Simulation summary

Task: estimate the optB88-vdW//r2SCAN+rVV10 result for the reaction [C2H5S]* + MoO2Cl2 → Cl* + [C2H5S]MoO2Cl* at a full inhibitor layer of ethanethiol (bound by EtSH → C2H5S* + ½ H2; 5.9 per nm²) on bare Mo(110) surface (1.54 nm² surface unit cell) (remark: not checked against measurements).
Answer: reaction energy from the separated reactants to the adsorbed products -1.23 eV and net reaction energy with reactants and products at infinite separation 1.10 eV

Task: estimate the r2SCAN+rVV10 result for the etch step *RuOCl2 + *Cl → RuOCl3(g) (the Ru is an adatom, and takes Cl from the terrace) on Ru(0001) whose terrace holds 6.0 Cl atoms per nm² (surface unit cell of 1.01 nm²) (remark: not checked against measurements).
Answer: reaction energy with the products still adsorbed 0.16 eV and E_rxn to the adsorbed product (lowest-energy configuration found) -0.38 eV